First-principles data

Within r2SCAN, the F-43m phase of SiGe with Tl-for-Si substitution at 6.25% of the Si positions (doping level 1.5×10²¹ cm⁻³) (non-SOC calculation, ordered alloy host at its undoped r2SCAN lattice constants, periodic neutral impurity array) (remark: the same calculation in HSE06 missed its lab check) is found to have a theoretical doped-minus-undoped band gap difference using the host-like band edges of -0.215 eV.
Within LAK on r2SCAN geometries, beryllium-doped InAs (F-43m) with a dopant concentration of 6.6×10²⁰ atoms/cm³ (3.7% of the indium replaced) (periodically repeated neutral impurity, at the pure host's r2SCAN+rVV10 lattice constants, SOC not included) (remark: the same calculation in HSE06 missed its lab check) is found to have a theoretical doped-minus-undoped band gap difference using the host-like band edges of 0.023 eV.
3C-SiC (F-43m) with Sb on 3.12% of the C sites (1.5×10²¹ cm⁻³) (periodic array of neutral dopants, at the undoped r2SCAN lattice, no spin-orbit coupling) was studied in HSE06 on r2SCAN geometries (remark: this method missed its lab check), where its theoretical doped-minus-undoped band gap difference using the host-like band edges equals -0.589 eV.
Within TASK on r2SCAN geometries, silicon (space group Fd-3m) substitutionally doped with thallium to 7.7×10²⁰ atoms/cm³ (1.56 atomic percent) (regularly spaced neutral dopants, constrained to the pristine r2SCAN cell, no SO coupling) (remark: the same calculation in HSE06 missed its lab check) is found to have a theoretical doped-minus-undoped band gap difference using the host-like band edges of -0.200 eV.
indium-doped SiGe (F-43m) with a dopant concentration of 2.2×10²⁰ atoms/cm³ (0.926% of the germanium replaced) (non-SOC calculation, ordered alloy host at its undoped r2SCAN lattice constants, periodic neutral impurity array) was studied in r2SCAN (remark: the same calculation in HSE06 missed its lab check), where its theoretical doped-minus-undoped band gap difference using the host-like band edges equals -0.045 eV.
Within LAK on r2SCAN geometries, germanium (space group Fd-3m) substitutionally doped with aluminum to 6.8×10²⁰ atoms/cm³ (1.56 atomic percent) (periodic charge-neutral doping, pristine r2SCAN lattice constants, SOC not included, using the L-valley conduction band edge) (remark: the same calculation in HSE06 missed its lab check) is found to have a theoretical doped-minus-undoped band gap difference using the host-like band edges of -0.016 eV.
tetragonal SnO$_2$ (P42/mnm) with 4.17% of the Sn atoms replaced by As (1.1×10²¹ cm⁻³) (regularly spaced neutral dopants, constrained to the pristine r2SCAN cell, no SO coupling) was studied in LAK on r2SCAN geometries (remark: the same calculation in HSE06 missed its lab check), where its theoretical doped-minus-undoped band gap difference using the host-like band edges equals -0.356 eV.
carbon-doped InAs (F-43m) with a dopant concentration of 2.8×10²⁰ atoms/cm³ (1.56% of the arsenic replaced) (periodically repeated neutral impurity, at the pure host's r2SCAN+rVV10 lattice constants, SOC not included) was studied in TASK on r2SCAN geometries (remark: the same calculation in HSE06 missed its lab check), where its theoretical doped-minus-undoped band gap difference using the host-like band edges equals -0.056 eV.
GaAs (F-43m) with S on 6.25% of the As sites (1.4×10²¹ cm⁻³) (periodic array of neutral dopants, at the undoped r2SCAN lattice, no spin-orbit coupling) was studied in r2SCAN (remark: the same calculation in HSE06 missed its lab check), where its theoretical doped-minus-undoped band gap difference using the host-like band edges equals -0.095 eV.
Within HSE06 on r2SCAN geometries, Lu-substituted InGaZnO$_4$ (R3m, 25% of the Ga sublattice, 3.1×10²¹ cm⁻³) (crystal with separate Ga and Zn layers, neutral dopants in a periodic supercell, undoped r2SCAN lattice parameters, without SOC) (remark: this method missed its lab check) is found to have a theoretical doped-minus-undoped band gap difference using the host-like band edges of 0.166 eV.
Within r2SCAN, carbon-doped GaAs (F-43m) with a dopant concentration of 6.9×10²⁰ atoms/cm³ (3.12% of the arsenic replaced) (regularly spaced neutral dopants, constrained to the pristine r2SCAN cell, no SO coupling) (remark: the same calculation in HSE06 missed its lab check) is found to have a theoretical doped-minus-undoped band gap difference using the host-like band edges of -0.162 eV.
β-Ga$_2$O$_3$ (C2/m) with 2.78% Cl occupancy of the O sublattice (N_Cl = 1.6×10²¹ cm⁻³) (neutral dopant in a periodic supercell, site coordinated by 3 Ga (1 tetrahedral), undoped r2SCAN lattice parameters, C$_s$ site symmetry, without SOC) was studied in HSE06 on r2SCAN geometries (remark: this method missed its lab check), where its theoretical doped-minus-undoped band gap difference using the host-like band edges equals -0.162 eV.
Within r2SCAN, Sb-substituted InGaZnO$_4$ (R3m, 11.1% of the Zn sublattice, 1.4×10²¹ cm⁻³) (crystal with separate Ga and Zn layers, neutral dopants in a periodic supercell, undoped r2SCAN lattice parameters, without SOC) (remark: the same calculation in HSE06 missed its lab check) is found to have a theoretical doped-minus-undoped band gap difference using the host-like band edges of 0.737 eV.
Within r2SCAN, In2O3 (Ia-3) with Mo on 6.25% of the In sites (1.9×10²¹ cm⁻³) (periodic array of neutral dopants, site beside 6 O, at the undoped r2SCAN lattice, site symmetry -3, no spin-orbit coupling) (remark: the same calculation in HSE06 missed its lab check; another form is close in energy, and other methods may prefer it; dopant states pin the Fermi level, so the carrier count is an estimate) is found to have a theoretical doped-minus-undoped band gap difference using the host-like band edges of 0.200 eV.
Within HSE06 on r2SCAN geometries, carbon-doped SiGe (F-43m) with a dopant concentration of 8.7×10²⁰ atoms/cm³ (3.7% of the germanium replaced) (non-SOC calculation, ordered alloy host at its undoped r2SCAN lattice constants, periodic neutral impurity array) (remark: this method missed its lab check; other states lie between the host-like edges) is found to have a theoretical doped-minus-undoped band gap difference using the host-like band edges of -0.040 eV.
the F-43m phase of InAs with Cd-for-In substitution at 6.25% of the In positions (doping level 1.1×10²¹ cm⁻³) (periodically repeated neutral impurity, at the pure host's r2SCAN+rVV10 lattice constants, SOC not included) was studied in LAK on r2SCAN geometries (remark: the same calculation in HSE06 missed its lab check), where its theoretical doped-minus-undoped band gap difference using the host-like band edges equals -0.001 eV.
H-doped InGaZnO$_4$ (R3m, 1.56% of O sites, 7.7×10²⁰ cm⁻³) (crystal with Ga and Zn in separate layers, periodic array of neutral dopants, site beside 1 Ga and 3 Zn, at the undoped r2SCAN lattice, no spin-orbit coupling) was studied in LAK on r2SCAN geometries (remark: the same calculation in HSE06 missed its lab check), where its theoretical doped-minus-undoped band gap difference using the host-like band edges equals 0.151 eV.
Within HSE06 on r2SCAN geometries, ZnO (P63mc) at a doping level of 1.2×10²¹ cm⁻³ (2.78% substitution of Zn by Zr) (regularly spaced neutral dopants, constrained to the pristine r2SCAN cell, no SO coupling) (remark: this method missed its lab check) is found to have a theoretical doped-minus-undoped band gap difference using the host-like band edges of -0.230 eV.
the F-43m phase of InAs with Y-for-In substitution at 6.25% of the In positions (doping level 1.1×10²¹ cm⁻³) (periodically repeated neutral impurity, at the pure host's r2SCAN+rVV10 lattice constants, SOC not included) was studied in LAK on r2SCAN geometries (remark: the same calculation in HSE06 missed its lab check), where its theoretical doped-minus-undoped band gap difference using the host-like band edges equals 0.312 eV.
3C-SiC (F-43m) with Sb on 1.56% of the Si sites (7.6×10²⁰ cm⁻³) (periodic array of neutral dopants, at the undoped r2SCAN lattice, no spin-orbit coupling) was studied in LAK on r2SCAN geometries (remark: the same calculation in HSE06 missed its lab check), where its theoretical doped-minus-undoped band gap difference using the host-like band edges equals -0.038 eV.
substitutional Ge_(1−x)Pb_x (Fd-3m, x = 3.12%, [Pb] = 1.4×10²¹ cm⁻³) (periodic charge-neutral doping, pristine r2SCAN lattice constants, SOC not included, using the L-valley conduction band edge) was studied in TASK on r2SCAN geometries (remark: the same calculation in HSE06 missed its lab check; other states lie between the host-like edges; the band edge that is followed isn't the host's outermost in this method), where its theoretical doped-minus-undoped band gap difference using the host-like band edges equals -0.094 eV.
3C-SiC:Sb (F-43m, [Sb] = 1.5×10²¹ cm⁻³, 3.12% of Si sites) (regularly spaced neutral dopants, constrained to the pristine r2SCAN cell, no SO coupling) was studied in TASK on r2SCAN geometries (remark: the same calculation in HSE06 missed its lab check), where its theoretical doped-minus-undoped band gap difference using the host-like band edges equals -0.050 eV.
Within TASK on r2SCAN geometries, 3C-SiC:N (F-43m, [N] = 3.0×10²¹ cm⁻³, 6.25% of C sites) (regularly spaced neutral dopants, constrained to the pristine r2SCAN cell, no SO coupling) (remark: the same calculation in HSE06 missed its lab check) is found to have a theoretical doped-minus-undoped band gap difference using the host-like band edges of -0.009 eV.
Within TASK on r2SCAN geometries, silicon (space group Fd-3m) substitutionally doped with aluminum to 2.3×10²⁰ atoms/cm³ (0.463 atomic percent) (regularly spaced neutral dopants, constrained to the pristine r2SCAN cell, no SO coupling) (remark: the same calculation in HSE06 missed its lab check) is found to have a theoretical doped-minus-undoped band gap difference using the host-like band edges of -0.035 eV.
antimony-doped SiGe (F-43m) with a dopant concentration of 2.2×10²⁰ atoms/cm³ (0.926% of the germanium replaced) (non-SOC calculation, ordered alloy host at its undoped r2SCAN lattice constants, periodic neutral impurity array) was studied in LAK on r2SCAN geometries (remark: the same calculation in HSE06 missed its lab check), where its theoretical doped-minus-undoped band gap difference using the host-like band edges equals -0.010 eV.
Within TASK on r2SCAN geometries, Sb-substituted ZnO (P63mc, Zn-site dopant fraction 2.08%, dopant density 8.8×10²⁰ cm⁻³) (non-SOC calculation, ordered array of charge-neutral dopants, undoped r2SCAN cell parameters, dopant point group 3m) (remark: the same calculation in HSE06 missed its lab check; another form is close in energy, and other methods may prefer it) is found to have a theoretical doped-minus-undoped band gap difference using the host-like band edges of 0.189 eV.